Task: estimate the DFT (PBEsol) result for a (1 1 0)-oriented tetragonal YMg$_{3}$Ca$_{2}$ surface (P4/mmm) (t$_{film}$ = 5.4 Å).
Answer: E$_{vac}$ − E$_{F}$ 3.2 eV

Task: estimate the rVV10 result for monoclinic PtTeSe$_{4}$ (C2/m).
Answer: density of states within about 0.2 eV of the Fermi energy 0.389 states/eV per atom, G$_{Hill}$ 16.61 GPa, aggregate Young's modulus Y (VRH) 44.06 GPa and Poisson's ratio (Voigt–Reuss–Hill average) 0.326

Task: estimate the HSE06 hybrid DFT result for the neutral copper vacancy in tetragonal Cu$_{2}$AuMg (P4/mmm) (pure-element reservoirs, 32-atom supercell) (remark: doubtful: it includes the strain energy of another functional's geometry).
Answer: defect formation energy 0.6 eV

Q: What does r2SCAN+D3(BJ) give for a neutral native selenium interstitial in monoclinic ZnCd$_{5}$SeTe$_{5}$ (Cm) (pure-element reservoirs, 36-atom supercell)?
A: The defect formation energy is 0.5 eV.

Q: What does DFT (PBEsol) give for Cd substituting for In in Mg2NbIn (P4/mmm) (1 in 8)?
A: The ΔE$_{sub}$ is 0.3 eV.

Task: estimate the HSE03 result for a sheet of HfPtS3Se (Pm) (1 layer).
Answer: theoretical bandgap 1.4 eV

Q: What does DFT-LDA give for a slab model of the (10$\bar{1}$0) surface of Bi$_{2}$Ti$_{6}$P (roughly 12 angstroms thick, using the ordered phase's crystallographic axes, outermost titanium atoms replaced by tantalum)?
A: The density of states within about 0.2 eV of the Fermi energy is 0.804 states/eV per atom.

Task: estimate the rVV10 result for neutral selenium on the tantalum site in trigonal TaHf$_{2}$S$_{4}$Se$_{2}$ (P3m1) (36-atom supercell).
Answer: density of states within about 0.4 eV of the Fermi energy 0.266 states/eV per atom

Q: What does DFT-LDA give for a (1 0 0)-oriented tetragonal AlIr$_{2}$NbCa surface (I$\bar{4}$m2) (t$_{film}$ = 4.1 Å)?
A: The E$_{vac}$ − E$_{F}$ is 3.5 eV.

Task: estimate the DFT (PBEsol) result for monoclinic ZrHf$_{2}$PbO$_{7}$ (P2$_{1}$/m).
Answer: E$_{f}$ -3.1 eV per atom

Task: estimate the SevenNet-l3i5 (machine-learned potential) result for the neutral selenium vacancy in trigonal ZnCd$_{2}$S$_{2}$Se (P3m1) (pure-element reservoirs, 24-atom supercell).
Answer: defect formation energy 2.3 eV

Q: What does r2SCAN+D3(BJ) give for the neutral copper vacancy in tetragonal Cu$_{2}$AgPd$_{3}$ (P4/mmm) (24-atom supercell) (remark: doubtful)?
A: The density of states within about 0.4 eV of the Fermi energy is 1.113 states/eV per atom.

Q: What does SCAN+rVV10 give for a neutral Sb-on-Al antisite in Ga3AlPSb3 (Pmm2) (32-atom cell, from the pure elements) (remark: doubtful: it includes the strain energy of another functional's geometry)?
A: The defect formation energy is 1.8 eV.

Task: estimate the HSEsol result for a (1 1 0)-oriented orthorhombic ZnCaBaAs$_{2}$ surface (Cmc2$_{1}$) (t$_{film}$ = 12.5 Å).
Answer: theoretical bandgap 1.4 eV

Q: What does r2SCAN meta-GGA give for HfZr3Se6Te2 (P3m1)?
A: The density of states within about 0.4 eV of the Fermi energy is 0.188 states/eV per atom.

Q: What does optB88-vdW give for a (0 0 1)-oriented tetragonal In$_{6}$Ir$_{4}$Sr surface (I$\bar{4}$2m) (t$_{film}$ = 15.0 Å)?
A: The E$_{vac}$ − E$_{F}$ is 4.1 eV.

Q: What does HSE06 hybrid DFT give for a (10$\bar{1}$0)-oriented hexagonal AlPdGd surface (P$\bar{6}$2m) (t$_{film}$ = 6.2 Å) (remark: doubtful: it includes the strain energy of another functional's geometry)?
A: The γ$_{surf}$ is 1.3 J/m2.

Q: What does r2SCAN meta-GGA give for a (0 1 0)-oriented monoclinic AlInPSb surface (Cc) (t$_{film}$ = 12.7 Å)?
A: The γ$_{surf}$ is 0.6 J/m2.

Q: What does HSE06 hybrid DFT give for neutral nickel on the zirconium site in cubic Ni$_{4}$CrZr (F$\bar{4}$3m) (24-atom supercell) (remark: not the ground state)?
A: The density of states within about 0.4 eV of the Fermi energy is 0.466 states/eV per atom, the spin polarization P close to the Fermi level is -24.24 %, the net spin magnetic moment per cell is 25.19 μ_B and the maximum atom-resolved spin moment is 3.740 μ_B.

Task: estimate the TM result for Cu substituting for Zn in Ni3ZnC (Pm-3m) (1 in 8).
Answer: density of states within about 0.4 eV of the Fermi energy 0.671 states/eV per atom

Task: estimate the HSE06 hybrid DFT result for a (1 1 0)-oriented tetragonal Ge$_{3}$Si surface (I$\bar{4}$2d) (4.0 Å thick hydrogen-passivated film).
Answer: EA 2.5 eV

Task: estimate the r2SCAN meta-GGA result for monoclinic Y$_{5}$LaP$_{2}$As$_{4}$ (C2/m).
Answer: density of states within about 0.4 eV of the Fermi energy 0.085 states/eV per atom and mixing energy relative to La$_{3}$PAs$_{2}$ and Y$_{3}$PAs$_{2}$ in the Immm structure 13.18 meV per atom

Q: What does DFT (PBEsol) give for the (11-20) surface of Th2N2S (P-3m1) (15.9 Å film)?
A: The EA is 2.2 eV.

Task: estimate the r2SCAN meta-GGA result for the neutral oxygen vacancy (2-fold site) in trigonal Ru$_{2}$NaRb$_{3}$O$_{8}$ (P$\bar{3}$m1) (42-atom supercell).
Answer: mean outward relaxation of the nearest neighbours around the defect 0.296 Å and maximum host-atom displacement 0.296 Å

Q: What does rVV10 give for aluminum substituting for tantalum (site 1 of 2) in 4Hb-tantalum(IV) selenide (1 in every 12 substituted)?
A: The density of states within about 0.4 eV of the Fermi energy is 0.558 states/eV per atom.

Task: estimate the WC result for neutral interstitial hydrogen in cubic AlCu$_{7}$ (Fm$\bar{3}$m) (32-atom supercell).
Answer: density of states within about 0.4 eV of the Fermi energy 0.282 states/eV per atom

Task: estimate the WC result for La8CoPd3 (R-3m) (remark: doubtful: it includes the strain energy of another functional's geometry).
Answer: E$_{f}$ -0.3 eV per atom

Task: estimate the HSE06 hybrid DFT result for the (101) surface of Nb5Te4 (I4/m) (6.8 Å film).
Answer: E$_{vac}$ − E$_{F}$ 4.0 eV

Task: estimate the HSE06 hybrid DFT result for neutral sulfur on the selenium site in tetragonal Cd$_{2}$SSe (P$\bar{4}$m2) (32-atom supercell).
Answer: mean outward relaxation of the nearest neighbours around the defect -0.082 Å and maximum host-atom displacement 0.087 Å

Q: What does r2SCAN meta-GGA give for a (1 1 0)-oriented monoclinic Ga$_{5}$Mg surface (C2/m) (t$_{film}$ = 7.3 Å)?
A: The theoretical bandgap is 0.0 eV.

Task: estimate the SOGGA result for neutral rhodium on the gallium site in rhombohedral AlGa$_{2}$Rh$_{4}$Y (R$\bar{3}$m) (pure-element reservoirs, 32-atom supercell) (remark: doubtful: it includes the strain energy of another functional's geometry).
Answer: defect formation energy 1.9 eV

Task: estimate the r2SCAN meta-GGA result for Y2NiGe3 (P6/mmm).
Answer: density of states within about 0.4 eV of the Fermi energy 0.353 states/eV per atom